First-principles data

| Crystal | Symmetry | Case | Method | Remark | Result |
|---|---|---|---|---|---|
| parallel-stacked bilayer BN sliding from the Ab Bc to the Ab Ca configuration | - | strain: +1% biaxial, stacking order: bottom → top, anions: uppercase | r²SCAN+rVV10 | not checked against measurements | FK-model line energy of a shear stacking boundary 0.757 eV/nm; Frenkel-Kontorova tensile soliton energy 1.187 eV/nm; width of a tensile domain wall in the Frenkel–Kontorova model 10.51 nm |
| IrH(PF₃)₂* on Ir(111) | - | - | RPBE//rev-vdW-DF2 | the same calculation in rev-vdW-DF2 missed its lab check; some starts fell apart, so it may be short-lived | formation energy ΔEf with respect to solid iridium and gaseous HF, PH₃ and H₂ -3.70 eV |
| InGaZnO₄ in the amorphous phase | - | 11 O atoms (those within 4 Å of the defect) at an O vacancy (charge +2; the missing O was bonded to 1 In and 3 Zn; nearest metals Zn at 2.2 Å, In at 2.2 Å, Zn at 2.4 Å, Zn at 2.5 Å and Zn at 3.3 Å) | r²SCAN | not checked against measurements; a learned potential made the glass; without the cell's charged background, about 0.2 eV higher per unit of positive charge | mean O 1s binding energy shift in the initial-state approximation, relative to the same atoms without the defect 0.40 eV |
| CF4 adsorbed on hydroxylated anatase TiO2(001), with 4.7 terminal OH per nm² | - | coverage 0.78 per nm², intact | r²SCAN+rVV10 | not checked against measurements; the real surface's reconstruction is left out | E_ads (negative for stable adsorption) -0.28 eV |
| a-In–Ga–Zn–O with cation ratio In:Ga:Zn = 1:3:2 | - | O atom (bonded to 2 In and 1 Ga; to 2 In, 1 Ga and 1 Zn without the defect; 2.85 Å from the defect) at interstitial H (charge +1; as a hydroxyl; nearest metals Zn at 2.4 Å, Zn at 2.5 Å, Ga at 2.6 Å, Zn at 2.7 Å and In at 2.7 Å) | LAK on r²SCAN geometries | such values missed their lab check; a learned potential made the glass | ¹⁷O NMR quadrupolar coupling parameter C_Q 3.55 MHz |
| gas-phase dissociative electron attachment e⁻ + toluene → CH2Ph + H⁻ | - | - | CCSD(T)//ωB97X-D3(BJ) | not checked against measurements | thermochemical threshold at 0 K 3.13 eV |
| BClBr + Br⁺ + 2e⁻ channel in the electron ionization of gas-phase BClBr₂ | - | - | CCSD(T)//ωB97X-D3(BJ) | not checked against measurements | thermochemical threshold at 0 K 15.88 eV |
| MgO | Fm-3m | recoiling O atom, bonded to 6 Mg, 184-atom cell at 0 K, kicked about 3° off [110], 44° from pointing at a bonded neighbour, on a line that passes 0.2 Å from the O atom 3.0 Å ahead | r²SCAN molecular dynamics | not checked against measurements | stored energy E_stored of the relaxed displacement damage from a primary knock-on atom of 20.6 eV 10.06 eV |
| α-quartz SiO2 | P3221 | C on O's site next to interstitial Cu, charge 0, spin 1/2, about C1 symmetry, nucleus: O with 2 Si at 1.60 to 1.65 Å, 2.79 Å from the atom with the most spin | DD-PBE0 on HSE06 geometries | - | isotropic hyperfine parameter a for ¹⁷O -8.57 MHz; uniaxial hyperfine constant b of the oxygen-17 nucleus (A∥ = a + 2b) -1.92 MHz; CQ(¹⁷O) -5.42 MHz; net spin within the atom's Voronoi cell 0.010 electrons |
| nickel monosilicide | Pnma | MnP structure, setting with c > a > b, under uniaxial compressive stress along [100] | r²SCAN | - | transverse strain ε_[010] under an applied compressive strain of 12% 7.3 %; transverse strain ε_[010] under an applied compressive strain of 12.5% 7.5 %; transverse strain ε_[010] under an applied compressive strain of 12.8% 7.5 %; transverse strain ε_[010] under an applied compressive strain of 13% 6.7 %; transverse strain ε_[010] under an applied compressive strain of 14% 6.4 % |
| gaseous IrH(PF3)4 | - | partial pressure 10 Pa in 100 Pa of N₂ | unimolecular rate theory on PBE0-D3(BJ) | the same calculation in ωB97M-V missed its lab check on main-group rates | upper bound on the total one-step unimolecular decomposition rate constant, as log10(k/s⁻¹), at 100 °C -4.4; upper bound on the total one-step unimolecular decomposition rate constant, as log10(k/s⁻¹), at 200 °C 0.9; upper bound on the total one-step unimolecular decomposition rate constant, as log10(k/s⁻¹), at 300 °C 4.3; upper bound on the total one-step unimolecular decomposition rate constant, as log10(k/s⁻¹), at 400 °C 6.2; temperature giving an upper bound of 0.01 s⁻¹ on the total first-order rate constant for one-step unimolecular decomposition 140 °C |
| polar orthorhombic zirconium dioxide | - | P replacing O, at the 4a Wyckoff position with 3 Zr + 1 O neighbours, average distance 2.23 Å | HSE06 | - | shortest P–O bond length, q = +5 1.58 Å; phosphorus displacement from the lattice site in the +5 charge state 1.20 Å; shortest P–O bond length, q = +3 1.64 Å; phosphorus displacement from the lattice site in the +3 charge state 1.16 Å; shortest P–O bond length, q = +1 1.72 Å; phosphorus displacement from the lattice site in the +1 charge state 0.78 Å |
| nitrogen substituting for oxygen in amorphous indium gallium zinc oxide (In:Ga:Zn = 3:2:1) | - | site: O, original coordination: 2 Ga (1.85, 1.97 Å) + 2 In (2.25, 2.63 Å), Fermi level: CBM, reference states: ½N₂ and ½O₂ | DD-PBE0 | a learned potential made the glass; not checked against measurements, and a related check on crystals missed; one site in one model | E_f (q = +1) 6.24 eV |
| gas-phase reaction GeF3 → GeF2 + F | - | - | r²SCAN-D4//PBE0-D3(BJ) | - | bond dissociation enthalpy (BDE) at 298 K 300.1 kJ/mol |
| antipolar Pbca phase of Hf₀.₅Zr₀.₅O₂ with 37.5% Ti substitution on the cation sublattice | - | fully relaxed, single Ti₁₂Hf₁₀Zr₁₀O₆₄ SQS | LDA | not checked against measurements | relative energy with respect to the monoclinic phase 64.6 meV per formula unit |
| gallium-doped wurtzite Al₀.₆₇Sc₀.₃₃N (16.7% of cation sites) | - | ε = +1% (biaxial), (0001) film, Al₂₄Sc₁₆Ga₈N₄₈ SQS supercell, collective wurtzite-to-wurtzite inversion via the layered-hexagonal geometry | r²SCAN+rVV10 | - | average volume per cation in the transition-state structure 21.35 Å^3; saddle-point c/a ratio 1.369; computed VBM–CBM gap (at the transition state) 1.92 eV |
| CH₃CH* on Mo(321) | - | - | rev-vdW-DF2 | this method missed its lab check | E_form using CH₄ gas and H₂ gas as references 0.89 eV |
| the second intermediate in the aqueous cleavage of the Si-Si bond of SiH2(OH)-Si(GeH3)3 (a cluster model of SiGe) by OH⁻ | - | 3 further explicit waters, etchant at 1 mol/L, associative path; at this point: with the bond broken and a new group on the center | B3LYP-D4/C-PCM | - | Si–Si distance to the leaving group 4.137 Å |
| AlI₂* dissociation to AlI* + I* at the (111) surface of copper | - | - | harmonic transition-state theory on RPBE//rev-vdW-DF2 | the saddle has no imaginary mode on a rigid slab | 200 °C forward rate constant, log10(k/s⁻¹) 12.3; 300 °C forward rate constant, log10(k/s⁻¹) 12.3; 400 °C forward rate constant, log10(k/s⁻¹) 12.3; log10 kb (s⁻¹ per site, unit coverages) at 300 °C 11.3 |
| Si0.5Ge0.5(100)-(2×1), with one H on each dimer atom | - | etch step (*Ge)(*GeH)(*Si)SiF + HF(g) → (*GeH)(*Si)SiF2 + *GeH (HF breaking the Si-Ge back bond), at the Si that starts bonded to F at 1.61, Si at 2.36, Ge at 2.39 and Ge at 2.46 Å, whose 2.39 Å bond breaks, 1.22 nm² cell | rev-vdW-DF2//r²SCAN+rVV10 | not checked against measurements; one random arrangement of the alloy | E_ads = E(surface + reactant) − E(surface) − E(reactant) -0.35 eV; E(product) − E(separated reactants) -0.54 eV |
| amorphous HfO2 with 6.7 OH per nm² | - | reaction C3H9Si* + H2O → C3H10OSi + H* at a full inhibitor layer of hexamethyldisilazane (bound by SiMe3(NHSiMe3) + H* → SiC3H9* + SiC3H11N; 2.5 per nm²), 1.19 nm² cell | HSE06-D3(BJ)//r²SCAN+rVV10 | r2SCAN+rVV10 missed its lab check on layers' densities and losses; one patch of a glass that a learned potential made | surface reaction barrier starting from the adsorbed state 2.09 eV; transition-state level, with the zero of energy at the separated reactants 1.21 eV; energy change of reaction from isolated reactants to adsorbed products -0.29 eV; reaction energy between isolated reactants and isolated products 0.58 eV; E_des of the gaseous product 0.87 eV |
| diamond cubic silicon | Fd3̄m | Zn–Ge defect pair (Zn_Si–Ge_Si), charge +1, spin 3/2, about C3v symmetry, nucleus: Si with 4 Si at 2.36 Å, 6.01 Å from the atom with the most spin, mean of 3 alike | PBEsol on HSE06 geometries | the ground state is unsure; probably depends on the cell's size; sensitive to the k-mesh; the isotropic part lacks core polarization | ²⁹Si isotropic hyperfine coupling constant -2.68 MHz; A_dip(²⁹Si) (A∥ = A_iso + 2A_dip) -1.26 MHz |
| dissociative electron attachment to gas-phase FeO(OH)₂ producing FeO(OH)⁻ and OH | - | - | PBE0-D3(BJ)//ωB97X-D3(BJ) | not checked against measurements; the double hybrid and the other functionals disagree | thermochemical threshold at 0 K 0.84 eV |
| a-In–Ga–Zn–O with cation ratio In:Ga:Zn = 5:1:6 | - | O atom (neighbours Zn at 1.92 Å (which has 4 O), Zn at 2.08 Å (5 O), Zn at 2.14 Å (5 O), In at 2.19 Å (6 O); 2.4 Å from the defect) at interstitial H (charge 0; as H on metal; nearest metals Zn at 1.8 Å, Zn at 1.8 Å, Zn at 1.8 Å, In at 2.9 Å and Zn at 3.3 Å) | LAK on r²SCAN geometries | a learned potential made the glass; the structure isn't a minimum in HSE06; this form is never the stable one in HSE06 | ¹⁷O isotropic hfcc -27.3 MHz; oxygen-17 principal hyperfine parameter A of smallest magnitude -7.7 MHz; principal value of A(¹⁷O) with the second-largest magnitude -8.3 MHz; principal value of A(¹⁷O) with the largest magnitude -66.0 MHz |